Compound	Space group	Method	Result
La3Y13O24	P1	r²SCAN	average QTAIM atomic volume of La 19.3 Å³; average QTAIM atomic volume of Y 13.1 Å³; average QTAIM atomic volume of O 16.4 Å³
CuIrTiHf	F4̄3m, No. 216	r²SCAN	imaginary dielectric function ε_2 (interband only) at 3 eV 8.1; imaginary dielectric function ε_2 (interband only) at 5 eV 16
magnesium sulfate (MgSO₄)	Pmn2₁, No. 31	r²SCAN	3p orbital population per S atom (occupied states) 1.2; band center ε_3p − E_VBM of occupied S states -6.31 eV; 2p orbital population per O atom (occupied states) 5.0; band center ε_2p − E_VBM of occupied O states -3.04 eV
ScPt2Al	Pmmm	r²SCAN	product of resistivity and electron mean free path along the least favourable axis 21.5 ×10⁻¹⁶ Ω m²